Simulation summary

Crystal & Space group & System & Method & Remark & Result \\
\hline
BN & No. 216 & zinc-for-boron substitution, charge 0, spin 1/2, about C3v symmetry, nucleus: N with 4 B at 1.56 to 1.57 Å, 2.38 Å from the atom with the most spin, mean of 3 alike & DD-PBE0 on HSE06 geometries & - & a_iso(¹⁴N) 5.16 MHz; ¹⁴N anisotropic hyperfine constant b (A∥ = a + 2b) 3.42 MHz; ¹⁴N NQCC 0.38 MHz; local spin population from Voronoi analysis 0.053 electrons \\
wurtzite AlN & No. 186 & titanium-for-aluminum substitution next to a beryllium-for-aluminum substitution, charge -1, spin 1/2, about Cs symmetry, nucleus: N with 3 Al at 1.87 Å and 1 Ti at 2.14 Å, 2.14 Å from the atom with the most spin & r2SCAN on HSE06 geometries & in a test radical the isotropic part was over 25% off the all-electron value & a_iso(¹⁴N) -1.35 MHz; ¹⁴N anisotropic hyperfine constant b (A∥ = a + 2b) 1.07 MHz \\
beta-Si3N4 & P63/m & Ge on Si's site next to Mg on Si's site, charge -1, spin 1/2, about Cs symmetry, nucleus: N with 3 Si at 1.74 to 1.77 Å, 2.85 Å from the atom with the most spin, mean of 2 alike & HSE06 & - & a_iso(¹⁴N) 5.81 MHz; ¹⁴N anisotropic hyperfine constant b (A∥ = a + 2b) 4.41 MHz; ¹⁴N NQCC -1.57 MHz; quadrupole asymmetry parameter 0.10; local spin population from Voronoi analysis 0.075 electrons; spin-up minus spin-down s occupation in the atom's PAW sphere 0.003 electrons \\
hexagonal GaN & - & potassium-for-gallium substitution, charge -1, spin 1/2, about Cs symmetry, nucleus: N with 4 Ga at 1.93 to 1.96 Å, 2.81 Å from the atom with the most spin, mean of 2 alike & HSE06 & - & a_iso(¹⁴N) 5.05 MHz; ¹⁴N anisotropic hyperfine constant b (A∥ = a + 2b) 2.38 MHz; ¹⁴N NQCC -0.26 MHz; quadrupole asymmetry parameter 0.51; local spin population from Voronoi analysis 0.041 electrons; spin-up minus spin-down s occupation in the atom's PAW sphere 0.002 electrons \\
sinoite (Si₂N₂O) & - & antisite oxygen on the nitrogen sublattice next to an aluminum-for-silicon substitution, charge -1, spin 1/2, about C1 symmetry, nucleus: N with 3 Si at 1.72 to 1.74 Å, 1.74 Å from the atom with the most spin & PBEsol on HSE06 geometries & this charge is never the stable one & a_iso(¹⁴N) 25.3 MHz; ¹⁴N anisotropic hyperfine constant b (A∥ = a + 2b) 3.14 MHz; ¹⁴N NQCC -1.97 MHz; local spin population from Voronoi analysis 0.066 electrons \\